DFT results

According to DFT (r2SCAN), the complex formed by Sr at the Hf position and Y at the Zr position in HZO (HfZrO₄) [No. 7] (defect with net charge -1 in the polar orthorhombic polymorph, (001) planes occupied alternately by hafnium and zirconium) has a Bader charge on a single O atom at 4.0 Å from the defect centre of -1.33 e and a Bader charge on a single O atom at 4.2 Å from the defect centre of -1.33 e.